Simulation summary

With PET-OMAD-S (machine-learned potential), we obtain for NbRhAl2 (P4/mmm) an arithmetic mean of the Voigt and Reuss shear moduli of 80.31 GPa, an E_VRH of 206.9 GPa, a stiffness matrix element C11 of 273.4 GPa, a stiffness matrix element C12 of 98.80 GPa, a stiffness matrix element C13 of 129.6 GPa and a stiffness matrix element C33 of 208.8 GPa.

With DFT (PBEsol), we obtain for SrF2 (Pnma) an arithmetic mean of the Voigt and Reuss shear moduli of 25.60 GPa, an E_VRH of 68.52 GPa, a Voigt-Reuss-Hill Poisson ratio ν_VRH of 0.338, a longitudinal acoustic velocity (polycrystalline average) of 4.678 km s⁻¹ and a shear sound speed (polycrystalline) of 2.314 km s⁻¹. Measurements on SrF2 (Fm-3m) find a shear modulus of 34.5 GPa, a Young's modulus of 88 GPa (298 K) and a Poisson's ratio of 0.288 (260 K, Hill average of single-crystal elastic constants). Measurements on SrF2 (fluorite, Fm-3m) find a longitudinal speed of sound of 5.249 km/s (298 K, Hill average of single-crystal constants, ultrasonic pulse) and a transverse speed of sound of 2.856 km/s (295 K, Hill average of single-crystal constants, ultrasonic pulse).

With SevenNet-l3i5 (machine-learned potential), we obtain for Rb2SeBr4 (I4/mmm) an arithmetic mean of the Voigt and Reuss shear moduli of 3.81 GPa, an E_VRH of 9.62 GPa, a stiffness matrix element C11 of 12.70 GPa, a stiffness matrix element C12 of 2.45 GPa, a stiffness matrix element C13 of 4.16 GPa and a stiffness matrix element C33 of 13.96 GPa.

With SevenNet-l3i5 (machine-learned potential), we obtain for RuPtNiAl3 (P4mm) an arithmetic mean of the Voigt and Reuss shear moduli of 39.74 GPa, an E_VRH of 110.9 GPa, a stiffness matrix element C11 of 220.8 GPa, a stiffness matrix element C12 of 165.4 GPa, a stiffness matrix element C13 of 154.3 GPa and a stiffness matrix element C33 of 211.0 GPa.

With PET-OMAD-S (machine-learned potential), we obtain for NbTa2Mo3 (Amm2) an arithmetic mean of the Voigt and Reuss shear moduli of 61.61 GPa, an E_VRH of 168.4 GPa, a Voigt-Reuss-Hill Poisson ratio ν_VRH of 0.367, a longitudinal acoustic velocity (polycrystalline average) of 4.828 km s⁻¹, a shear sound speed (polycrystalline) of 2.214 km s⁻¹ and a θ_D from the mean sound velocity of 292.6 K.

Calculations on IrCu3Ag2 (P-3m1) with MACE-MPA-0 (machine-learned potential) yield an arithmetic mean of the Voigt and Reuss shear moduli of 47.82 GPa, an E_VRH of 127.9 GPa, a stiffness matrix element C11 of 238.5 GPa, a stiffness matrix element C12 of 112.2 GPa, a stiffness matrix element C13 of 73.26 GPa and a stiffness matrix element C33 of 196.8 GPa.

With PET-OMAD-S (machine-learned potential), we obtain for CdPb4S5 (Immm) an arithmetic mean of the Voigt and Reuss shear moduli of 21.91 GPa, an E_VRH of 58.10 GPa, a Voigt-Reuss-Hill Poisson ratio ν_VRH of 0.326, a longitudinal acoustic velocity (polycrystalline average) of 3.368 km s⁻¹, a shear sound speed (polycrystalline) of 1.713 km s⁻¹ and a θ_D from the mean sound velocity of 196.8 K.

With SevenNet-l3i5 (machine-learned potential), we obtain for MoRh2 (Cmcm) an arithmetic mean of the Voigt and Reuss shear moduli of 69.08 GPa, an E_VRH of 190.0 GPa, a Voigt-Reuss-Hill Poisson ratio ν_VRH of 0.375, a longitudinal acoustic velocity (polycrystalline average) of 5.546 km s⁻¹, a shear sound speed (polycrystalline) of 2.478 km s⁻¹ and a θ_D from the mean sound velocity of 338.6 K.

With MACE-MPA-0 (machine-learned potential), we obtain for SrCu2Sn (R-3m) an arithmetic mean of the Voigt and Reuss shear moduli of 25.99 GPa, an E_VRH of 66.20 GPa, a stiffness matrix element C11 of 119.5 GPa, a stiffness matrix element C12 of 56.87 GPa, a stiffness matrix element C13 of 12.74 GPa and a stiffness matrix element C33 of 68.67 GPa.

Calculations on Ge5S2Se3 (R-3m) with DFT (PBEsol) yield an arithmetic mean of the Voigt and Reuss shear moduli of 50.37 GPa, an E_VRH of 121.3 GPa, a stiffness matrix element C11 of 131.5 GPa, a stiffness matrix element C12 of 28.05 GPa, a stiffness matrix element C13 of 45.86 GPa and a stiffness matrix element C33 of 112.1 GPa.

With PET-OMAD-S (machine-learned potential), we obtain for Ba2Rh4Ge2AsP (Amm2) an arithmetic mean of the Voigt and Reuss shear moduli of 41.51 GPa, an E_VRH of 105.4 GPa, a highest Γ-point phonon frequency of the simulation cell of 342.1 cm⁻¹, an energy of mixing ΔE_mix (reference states: BaRh2GeP and BaRh2GeAs, both in space group I4mm) of 0.809 meV atom⁻¹, a Voigt-Reuss-Hill Poisson ratio ν_VRH of 0.269 and a longitudinal acoustic velocity (polycrystalline average) of 4.151 km s⁻¹.

With SevenNet-0+D3(BJ) (machine-learned potential), we obtain for BaRhSbO6 (P312) an arithmetic mean of the Voigt and Reuss shear moduli of 28.29 GPa, an E_VRH of 76.36 GPa, a stiffness matrix element C11 of 143.0 GPa, a stiffness matrix element C12 of 86.59 GPa, a stiffness matrix element C13 of 56.51 GPa and a stiffness matrix element C33 of 100.9 GPa.

With SevenNet-l3i5 (machine-learned potential), we obtain for MnCoZn4 (P4/mmm) (remark: doubtful: it relaxed to a cell whose proportions differ from the given one's by over 8%) an arithmetic mean of the Voigt and Reuss shear moduli of 17.00 GPa, an E_VRH of 48.27 GPa, a stiffness matrix element C11 of 154.6 GPa, a stiffness matrix element C12 of 67.74 GPa, a stiffness matrix element C13 of 88.20 GPa and a stiffness matrix element C33 of 113.5 GPa.

Calculations on LuHBrI (P6_3mc) with PET-MAD-S 1.6+D3(BJ) (machine-learned potential) yield an arithmetic mean of the Voigt and Reuss shear moduli of 21.15 GPa, an E_VRH of 51.93 GPa, a stiffness matrix element C11 of 107.8 GPa, a stiffness matrix element C12 of 25.79 GPa, a stiffness matrix element C13 of 6.55 GPa and a stiffness matrix element C33 of 37.06 GPa.

With MACE-MPA-0 (machine-learned potential), we obtain for Ag2CdSiSe2Te2 (C2) an arithmetic mean of the Voigt and Reuss shear moduli of 12.45 GPa, an E_VRH of 33.79 GPa, a highest Γ-point phonon frequency of the simulation cell of 340.1 cm⁻¹, a Voigt-Reuss-Hill Poisson ratio ν_VRH of 0.358, a longitudinal acoustic velocity (polycrystalline average) of 3.221 km s⁻¹ and a shear sound speed (polycrystalline) of 1.517 km s⁻¹.

Calculations on MgZnPbSnSe4 (P2/m) with DFT (PBEsol) yield an arithmetic mean of the Voigt and Reuss shear moduli of 26.94 GPa, an E_VRH of 70.65 GPa, a Voigt-Reuss-Hill Poisson ratio ν_VRH of 0.311, a longitudinal acoustic velocity (polycrystalline average) of 3.882 km s⁻¹, a shear sound speed (polycrystalline) of 2.033 km s⁻¹ and a θ_D from the mean sound velocity of 237.1 K.